Relaxed structures from a DFT study of interstitial B at the 90° Shockley partial in Ge (Fd-3m)

They can include metastable forms and reference structures, such as a clean host or a free molecule. Learned potentials proposed many of the starting structures, and made any amorphous part.

The defect in the dipole's cell (BGe576, charge +1), relaxed in r2SCAN:
577
Lattice="19.6782 -19.7375 0.0104 21.9969 19.7375 -0.0297 0 0 16.0607" pbc="T T T"
Ge 20.493 -16.866 0.013
Ge 22.778 -16.021 0.014
Ge 15.702 -13.613 0.007
Ge 22.69 -13.558 0.006
Ge 18.025 -12.77 0.009
Ge 24.972 -12.684 0.002
Ge 10.996 -10.312 0.024
Ge 18.009 -10.298 0.007
Ge 20.333 -9.468 0.002
Ge 20.378 -7.001 0.004
Ge 15.734 -6.179 0
Ge 22.703 -6.169 -0.004
Ge 8.626 -6.145 0.011
Ge 36.401 -3.855 -0.001
Ge 8.546 -3.668 0.001
Ge 15.843 -3.705 0.002
Ge 22.82 -3.706 0.001
Ge 3.859 -2.877 0.026
Ge 18.214 -2.893 -0.001
Ge 18.525 -0.436 0.007
Ge 25.399 -0.415 0
Ge 1.172 0.409 0.045
Ge 20.857 0.407 -0.01
Ge 35.463 2.757 -0.014
Ge 7.674 2.922 -0.004
Ge 21.144 2.863 0
Ge 28.105 2.856 0.013
Ge 14.356 3.018 0.014
Ge 30.509 3.605 0.048
Ge 23.484 3.7 0.002
Ge 16.658 3.76 -0.002
Ge 30.606 6.098 0.029
Ge 16.723 6.199 -0.003
Ge 23.606 6.164 0
Ge 32.959 6.918 0.008
Ge 19.03 6.997 -0.006
Ge 25.944 6.981 0.005
Ge 19.062 9.446 -0.006
Ge 25.987 9.45 -0.001
Ge 14.465 10.274 0.003
Ge 21.366 10.27 -0.006
Ge 28.319 10.264 0.007
Ge 14.448 12.714 0.014
Ge 21.341 12.727 -0.007
Ge 28.303 12.742 -0.005
Ge 16.763 13.463 -0.006
Ge 23.644 13.56 -0.008
Ge 23.554 16.02 -0.01
Ge 18.951 16.819 -0.019
Ge 3.526 -0.412 0.097
Ge 7.961 0.451 0.074
Ge 13.926 0.639 0.275
Ge 32.819 -0.381 1.191
Ge 11.607 0.65 1.309
Ge 11.039 3.004 1.842
Ge 12.209 -6.096 1.943
Ge 12.248 -3.588 1.876
Ge 8.72 7.086 1.931
Ge 17.021 -16.871 2.014
Ge 19.322 -16.031 2.02
Ge 19.22 -13.569 2.015
Ge 26.125 -13.515 1.995
Ge 14.495 -12.82 2.019
Ge 21.526 -12.741 2.011
Ge 14.497 -10.32 2.01
Ge 21.501 -10.279 2.007
Ge 28.389 -10.224 1.971
Ge 16.837 -9.482 2.017
Ge 30.705 -9.461 1.984
Ge 9.837 -9.438 2.03
Ge 23.807 -9.44 2.005
Ge 16.879 -7 2.02
Ge 23.846 -6.985 2.002
Ge 30.707 -7.033 1.981
Ge 9.853 -6.929 2.015
Ge 19.223 -6.183 2.013
Ge 26.158 -6.163 1.988
Ge 32.971 -6.152 2.017
Ge 5.058 -3.684 2.037
Ge 19.336 -3.713 2.02
Ge 26.268 -3.709 1.986
Ge 32.966 -3.677 2.012
Ge 35.301 -3.035 2.016
Ge 21.682 -2.884 2.007
Ge 28.59 -2.913 2
Ge 7.379 -2.824 2.047
Ge 14.689 -2.827 1.987
Ge 35.102 -0.601 1.972
Ge 28.772 -0.454 1.978
Ge 21.923 -0.422 2.02
Ge 17.491 0.412 2.037
Ge 24.264 0.42 1.997
Ge 39.395 0.406 1.981
Ge 4.264 2.891 2.017
Ge 17.713 2.872 2.01
Ge 24.614 2.871 2.017
Ge 34.169 3.498 2.006
Ge 20.031 3.695 2.008
Ge 26.989 3.683 2.034
Ge 6.511 3.776 1.98
Ge 13.269 3.899 1.993
Ge 34.147 6.03 1.999
Ge 20.147 6.154 2.003
Ge 27.102 6.155 2.019
Ge 13.298 6.307 2.001
Ge 29.464 6.941 2.044
Ge 15.609 7.035 2.002
Ge 22.463 6.989 2.005
Ge 29.502 9.44 2.018
Ge 15.619 9.466 2.001
Ge 22.511 9.451 2.004
Ge 17.923 10.255 2.007
Ge 24.829 10.283 2.003
Ge 17.901 12.694 2.011
Ge 24.815 12.75 2.003
Ge 20.182 13.546 1.999
Ge 27.134 13.585 2.003
Ge 20.09 16.001 1.993
Ge 22.368 16.843 1.995
Ge 22.045 19.309 2.002
Ge 15.179 -0.392 2.083
Ge 4.694 0.44 2.098
Ge 31.683 2.784 2.089
Ge 7.103 -0.352 2.203
Ge 31.023 0.387 2.544
Ge 11.748 -0.359 3.61
Ge 11.148 -2.77 3.912
Ge 9.886 3.863 3.862
Ge 9.871 6.289 3.917
Ge 20.498 -16.855 4.034
Ge 22.783 -16.016 4.033
Ge 15.729 -13.582 4.025
Ge 22.682 -13.56 4.022
Ge 18.049 -12.755 4.025
Ge 24.973 -12.727 4.014
Ge 11.007 -10.309 4.028
Ge 18.024 -10.287 4.022
Ge 24.941 -10.279 4.01
Ge 20.345 -9.466 4.017
Ge 27.237 -9.457 3.989
Ge 13.338 -9.443 4.01
Ge 20.386 -7.001 4.016
Ge 27.246 -7.026 3.998
Ge 13.36 -6.937 3.987
Ge 29.558 -6.287 3.991
Ge 22.706 -6.169 4.009
Ge 8.697 -6.053 4.032
Ge 15.721 -6.145 4.027
Ge 29.592 -3.88 4.003
Ge 36.387 -3.793 4.049
Ge 15.798 -3.662 4.036
Ge 22.82 -3.709 4.007
Ge 8.691 -3.532 4.026
Ge 3.829 -2.881 4.033
Ge 18.19 -2.877 4.03
Ge 25.145 -2.883 3.995
Ge 3.49 -0.417 4.043
Ge 25.35 -0.423 4.001
Ge 38.329 -0.431 4.003
Ge 1.159 0.419 4.026
Ge 27.671 0.376 3.979
Ge 35.991 0.404 3.99
Ge 28.148 2.818 4.042
Ge 35.507 2.841 4.004
Ge 14.29 2.907 3.979
Ge 21.141 2.866 4.021
Ge 7.619 3.024 4.017
Ge 16.602 3.703 4.011
Ge 23.478 3.705 4.016
Ge 37.826 3.691 3.997
Ge 16.7 6.159 4.006
Ge 23.61 6.172 4.013
Ge 32.993 6.919 4.013
Ge 19.012 6.967 4.011
Ge 25.945 7.003 4.013
Ge 12.162 7.084 4.004
Ge 19.054 9.418 4.008
Ge 12.159 9.506 4.002
Ge 26.002 9.477 4.01
Ge 14.467 10.285 3.994
Ge 21.354 10.263 4.009
Ge 28.339 10.314 4.01
Ge 14.451 12.723 3.992
Ge 21.332 12.724 4.006
Ge 28.351 12.805 4.005
Ge 16.752 13.506 4.018
Ge 23.633 13.555 4.006
Ge 23.534 16.016 4.003
Ge 18.952 16.838 4.008
Ge 31.818 -2.96 4.112
Ge 18.48 -0.419 4.096
Ge 14.041 0.442 4.066
Ge 20.836 0.41 4.053
Ge 30.595 3.587 4.14
Ge 30.632 6.093 4.072
Ge 8.062 0.636 4.303
Ge 31.199 -0.644 4.775
Ge 10.369 0.643 5.343
Ge 28.897 -0.636 5.816
Ge 10.922 2.989 5.87
Ge 19.319 -16.037 6.05
Ge 19.216 -13.574 6.041
Ge 26.116 -13.506 6.039
Ge 14.553 -12.752 6.036
Ge 21.522 -12.75 6.035
Ge 14.529 -10.273 6.019
Ge 21.491 -10.289 6.03
Ge 28.387 -10.25 5.993
Ge 16.862 -9.459 6.029
Ge 23.795 -9.461 6.018
Ge 30.691 -9.451 6.02
Ge 9.84 -9.441 6.034
Ge 16.899 -6.988 6.025
Ge 23.822 -7.01 6.021
Ge 30.694 -7.029 6.02
Ge 9.855 -6.937 6.034
Ge 33.001 -6.264 6.029
Ge 19.24 -6.177 6.024
Ge 26.128 -6.204 6.008
Ge 12.205 -6.101 6.012
Ge 26.191 -3.766 6.013
Ge 5.041 -3.7 6.03
Ge 19.356 -3.713 6.025
Ge 12.236 -3.597 5.987
Ge 28.492 -3.023 5.993
Ge 21.703 -2.881 6.02
Ge 35.211 -2.931 6.016
Ge 7.343 -2.817 6.022
Ge 34.981 -0.452 5.99
Ge 21.976 -0.425 6.036
Ge 24.302 0.423 6.02
Ge 39.425 0.412 6.022
Ge 4.258 2.9 6.036
Ge 17.694 2.866 6.027
Ge 24.616 2.878 6.02
Ge 20.021 3.686 6.024
Ge 26.982 3.697 6.014
Ge 34.316 3.674 6.038
Ge 6.513 3.793 6.046
Ge 13.231 3.75 5.995
Ge 20.142 6.149 6.02
Ge 34.226 6.147 6.02
Ge 13.265 6.199 5.999
Ge 27.097 6.168 6.018
Ge 15.573 6.997 6.004
Ge 22.46 6.983 6.018
Ge 29.445 6.99 6.031
Ge 8.729 7.053 5.954
Ge 15.599 9.441 6
Ge 22.509 9.446 6.014
Ge 29.495 9.472 6.019
Ge 17.911 10.233 6.01
Ge 24.826 10.276 6.016
Ge 17.899 12.675 6.009
Ge 24.808 12.742 6.012
Ge 20.179 13.546 6.011
Ge 27.125 13.572 6.01
Ge 20.1 16.007 6.016
Ge 22.38 16.847 6.017
Ge 22.093 19.319 6.024
Ge 17.014 -16.87 6.054
Ge 32.983 -3.845 6.053
Ge 14.646 -2.825 6.07
Ge 6.816 -0.38 6.131
Ge 4.511 0.432 6.078
Ge 17.314 0.419 6.108
Ge 31.989 2.813 6.115
Ge 14.893 -0.354 6.21
Ge 32.696 0.408 6.317
Ge 10.238 -0.39 7.621
Ge 10.87 -2.804 7.918
Ge 27.89 0.366 7.887
Ge 9.889 3.846 7.912
Ge 22.682 -13.565 8.047
Ge 24.965 -12.696 8.039
Ge 11.005 -10.291 8.044
Ge 18.017 -10.286 8.045
Ge 24.945 -10.25 8.032
Ge 13.347 -9.468 8.03
Ge 20.34 -9.463 8.039
Ge 27.249 -9.43 8.003
Ge 13.387 -6.978 8.006
Ge 20.381 -6.996 8.04
Ge 27.278 -6.989 8.015
Ge 15.741 -6.172 8.036
Ge 22.706 -6.168 8.032
Ge 29.588 -6.193 8.029
Ge 8.628 -6.144 8.041
Ge 29.636 -3.752 8.025
Ge 36.376 -3.807 7.989
Ge 8.548 -3.666 8.032
Ge 15.848 -3.699 8.037
Ge 22.82 -3.703 8.037
Ge 18.221 -2.888 8.035
Ge 25.15 -2.873 8.023
Ge 18.533 -0.433 8.048
Ge 25.491 -0.422 7.968
Ge 38.377 -0.437 8.05
Ge 20.871 0.406 8.037
Ge 36.061 0.384 8.01
Ge 28.176 2.834 7.977
Ge 7.671 2.922 8.028
Ge 21.145 2.863 8.032
Ge 14.353 3.019 8.044
Ge 30.576 3.637 8.008
Ge 23.484 3.7 8.028
Ge 16.653 3.764 8.027
Ge 30.627 6.126 8.01
Ge 16.719 6.203 8.018
Ge 23.605 6.164 8.027
Ge 9.863 6.271 7.964
Ge 32.982 6.948 8.013
Ge 12.162 7.05 8.004
Ge 19.028 6.995 8.024
Ge 25.941 6.985 8.026
Ge 19.062 9.442 8.021
Ge 12.161 9.475 8.007
Ge 25.987 9.454 8.025
Ge 14.475 10.241 8.015
Ge 21.365 10.273 8.018
Ge 28.317 10.276 8.03
Ge 14.465 12.667 8.02
Ge 21.342 12.73 8.017
Ge 28.302 12.751 8.023
Ge 16.753 13.493 8
Ge 23.644 13.563 8.02
Ge 23.558 16.024 8.024
Ge 18.944 16.827 8.016
Ge 20.484 -16.867 8.069
Ge 22.772 -16.027 8.057
Ge 15.721 -13.588 8.055
Ge 18.04 -12.758 8.053
Ge 31.949 -3.013 8.09
Ge 3.863 -2.876 8.056
Ge 3.52 -0.412 8.131
Ge 1.16 0.407 8.103
Ge 7.96 0.451 8.105
Ge 35.503 2.818 8.058
Ge 37.819 3.679 8.055
Ge 13.924 0.639 8.308
Ge 32.539 -0.669 8.497
Ge 11.606 0.649 9.341
Ge 34.754 -0.697 9.753
Ge 12.248 -3.586 9.909
Ge 11.038 3.002 9.873
Ge 26.122 -13.521 10.031
Ge 14.496 -10.327 10.049
Ge 21.494 -10.289 10.045
Ge 28.38 -10.237 10.009
Ge 30.691 -9.474 10.028
Ge 23.801 -9.443 10.042
Ge 23.846 -6.986 10.039
Ge 30.694 -7.05 10.032
Ge 9.854 -6.931 10.046
Ge 19.225 -6.183 10.049
Ge 26.158 -6.158 10.025
Ge 12.208 -6.093 9.977
Ge 26.267 -3.702 10.031
Ge 35.273 -3.063 10.014
Ge 21.694 -2.88 10.045
Ge 28.584 -2.894 10.04
Ge 14.689 -2.825 10.02
Ge 21.991 -0.423 10.044
Ge 28.805 -0.439 9.99
Ge 24.369 0.408 10.007
Ge 17.713 2.88 10.04
Ge 24.64 2.867 10.022
Ge 34.097 3.542 10.016
Ge 20.034 3.697 10.039
Ge 27.016 3.667 10.006
Ge 6.51 3.771 10.015
Ge 13.268 3.898 10.025
Ge 27.112 6.146 10.02
Ge 34.126 6.054 10.016
Ge 20.147 6.156 10.034
Ge 13.298 6.305 10.033
Ge 29.468 6.95 10.039
Ge 15.612 7.025 10.029
Ge 22.464 6.99 10.033
Ge 8.715 7.075 9.968
Ge 29.501 9.445 10.032
Ge 15.625 9.45 10.025
Ge 22.51 9.453 10.032
Ge 17.922 10.262 10.024
Ge 24.829 10.281 10.031
Ge 17.896 12.704 10.021
Ge 24.813 12.748 10.032
Ge 20.184 13.543 10.02
Ge 27.133 13.582 10.034
Ge 20.093 15.99 10.026
Ge 22.37 16.84 10.022
Ge 16.991 -16.945 10.088
Ge 19.288 -16.059 10.08
Ge 19.202 -13.594 10.062
Ge 14.48 -12.832 10.06
Ge 21.511 -12.754 10.053
Ge 16.832 -9.488 10.055
Ge 9.839 -9.44 10.058
Ge 16.881 -7.002 10.057
Ge 33.005 -6.33 10.057
Ge 33.02 -3.927 10.068
Ge 5.057 -3.687 10.07
Ge 19.343 -3.711 10.056
Ge 7.379 -2.826 10.078
Ge 15.18 -0.39 10.116
Ge 4.691 0.434 10.133
Ge 17.491 0.418 10.07
Ge 31.089 0.402 10.062
Ge 31.644 2.813 10.054
Ge 4.263 2.885 10.054
Ge 22.007 19.298 10.05
Ge 7.102 -0.354 10.234
Ge 39.329 0.326 10.154
Ge 11.747 -0.36 11.641
Ge 11.145 -2.771 11.943
Ge 9.888 3.857 11.894
Ge 9.872 6.282 11.95
Ge 24.979 -12.715 12.047
Ge 24.958 -10.258 12.043
Ge 13.327 -9.453 12.043
Ge 27.256 -9.418 12.022
Ge 20.378 -7.021 12.05
Ge 27.29 -6.971 12.032
Ge 13.356 -6.944 12.02
Ge 22.703 -6.173 12.044
Ge 29.601 -6.172 12.032
Ge 36.465 -3.787 12.026
Ge 22.83 -3.708 12.047
Ge 29.705 -3.721 12.041
Ge 25.16 -2.868 12.038
Ge 32.006 -2.901 12.037
Ge 25.443 -0.412 12.046
Ge 32.152 -0.405 12.034
Ge 27.79 0.413 12.043
Ge 14.291 2.908 12.009
Ge 21.157 2.866 12.044
Ge 28.128 2.861 12.048
Ge 7.623 3.019 12.048
Ge 37.645 3.486 12.043
Ge 16.603 3.709 12.044
Ge 23.5 3.698 12.033
Ge 16.7 6.165 12.042
Ge 23.618 6.167 12.036
Ge 32.969 6.908 12.044
Ge 19.012 6.974 12.039
Ge 25.959 6.987 12.031
Ge 12.162 7.076 12.037
Ge 19.05 9.427 12.034
Ge 12.162 9.497 12.037
Ge 26.005 9.465 12.034
Ge 14.486 10.228 12.039
Ge 21.353 10.263 12.038
Ge 28.343 10.298 12.041
Ge 14.487 12.644 12.041
Ge 21.327 12.722 12.035
Ge 28.35 12.793 12.037
Ge 16.76 13.509 12.03
Ge 23.631 13.55 12.036
Ge 23.529 16.008 12.034
Ge 19.018 16.905 12.027
Ge 20.5 -16.872 12.071
Ge 22.782 -16.018 12.068
Ge 15.635 -13.73 12.062
Ge 22.687 -13.559 12.056
Ge 17.973 -12.835 12.062
Ge 10.998 -10.319 12.063
Ge 17.989 -10.345 12.055
Ge 20.318 -9.496 12.051
Ge 8.695 -6.06 12.064
Ge 15.716 -6.148 12.059
Ge 15.798 -3.663 12.067
Ge 8.688 -3.538 12.058
Ge 3.826 -2.888 12.066
Ge 18.19 -2.875 12.06
Ge 37.938 -0.455 12.058
Ge 3.486 -0.424 12.075
Ge 18.498 -0.417 12.118
Ge 34.568 0.256 12.05
Ge 1.153 0.399 12.06
Ge 14.039 0.443 12.095
Ge 20.865 0.408 12.068
Ge 35.194 2.686 12.056
Ge 30.529 3.625 12.105
Ge 30.61 6.109 12.069
Ge 8.063 0.632 12.334
Ge 10.37 0.641 13.375
Ge 39.376 0.325 13.93
Ge 10.925 2.985 13.902
Ge 14.491 -10.337 14.044
Ge 28.388 -10.249 14.021
Ge 30.685 -9.451 14.046
Ge 23.803 -9.444 14.047
Ge 30.688 -7.028 14.043
Ge 32.997 -6.315 14.041
Ge 12.199 -6.104 14.042
Ge 26.161 -6.149 14.038
Ge 33.063 -3.912 13.999
Ge 26.269 -3.697 14.044
Ge 12.233 -3.599 14.017
Ge 35.309 -3.062 14.043
Ge 21.697 -2.885 14.049
Ge 28.587 -2.887 14.04
Ge 24.318 0.421 14.044
Ge 13.233 3.746 14.026
Ge 20.03 3.689 14.048
Ge 13.268 6.193 14.031
Ge 20.145 6.153 14.047
Ge 22.467 6.98 14.045
Ge 8.729 7.053 13.982
Ge 22.509 9.444 14.044
Ge 17.911 10.237 14.042
Ge 24.83 10.267 14.045
Ge 17.896 12.679 14.035
Ge 24.807 12.734 14.041
Ge 20.181 13.537 14.048
Ge 27.125 13.563 14.042
Ge 20.095 15.986 14.03
Ge 22.375 16.839 14.047
Ge 16.981 -16.954 14.063
Ge 19.281 -16.066 14.065
Ge 19.2 -13.6 14.064
Ge 26.12 -13.506 14.067
Ge 14.471 -12.841 14.061
Ge 21.51 -12.755 14.06
Ge 21.494 -10.29 14.058
Ge 9.835 -9.453 14.071
Ge 16.829 -9.498 14.056
Ge 16.882 -7.016 14.052
Ge 23.848 -6.985 14.051
Ge 9.851 -6.947 14.068
Ge 19.226 -6.193 14.052
Ge 5.038 -3.708 14.062
Ge 19.349 -3.723 14.052
Ge 7.34 -2.821 14.053
Ge 14.642 -2.825 14.099
Ge 21.987 -0.428 14.059
Ge 28.894 -0.446 14.06
Ge 4.515 0.429 14.105
Ge 17.318 0.421 14.127
Ge 31.662 2.704 14.126
Ge 4.267 2.898 14.062
Ge 17.701 2.868 14.055
Ge 24.616 2.877 14.053
Ge 34.08 3.527 14.097
Ge 26.977 3.699 14.054
Ge 6.518 3.793 14.075
Ge 34.119 6.04 14.07
Ge 27.096 6.166 14.053
Ge 15.576 6.992 14.051
Ge 29.451 6.963 14.073
Ge 15.603 9.435 14.06
Ge 29.494 9.45 14.057
Ge 22.066 19.306 14.05
Ge 6.817 -0.383 14.161
Ge 14.895 -0.354 14.235
Ge 31.273 0.229 14.168
Ge 34.592 -0.759 14.344
B 32.667 -0.775 15.308
Ge 10.238 -0.391 15.653
Ge 10.869 -2.806 15.948
Ge 32.038 -2.801 15.922
Ge 9.89 3.848 15.941
Ge 27.264 -9.402 16.026
Ge 13.381 -6.989 16.03
Ge 27.308 -6.952 16.039
Ge 29.622 -6.133 16.047
Ge 29.728 -3.671 16.041
Ge 25.149 -2.871 16.049
Ge 38.371 -0.448 16
Ge 36.038 0.329 15.982
Ge 27.74 0.411 16.023
Ge 37.781 3.653 16.037
Ge 9.865 6.273 15.991
Ge 12.165 7.05 16.03
Ge 12.164 9.476 16.029
Ge 24.96 -10.234 16.057
Ge 13.336 -9.483 16.054
